Calculated properties

1. Nb₅HfC₄ (P1̄, triclinic), neutral interstitial niobium (Nbᵢ), 30-atom host supercell: r²SCAN largest shift of a host atom 1.052 Å
2. Sn₂Pd (Fm3̄m, cubic), neutral oxygen in an interstitial position (Oᵢ), 24-atom host supercell: r²SCAN largest shift of a host atom 0.192 Å
3. Mn₂SrF₆ (P3̄1m, trigonal), neutral fluorine monovacancy (V_F), 27-atom host supercell: r²SCAN largest shift of a host atom 0.129 Å
4. Ti₂BiNaO₆ (P4mm, tetragonal), neutral titanium monovacancy (V_Ti), 40-atom host supercell: r²SCAN (remark: doubtful) largest shift of a host atom 1.703 Å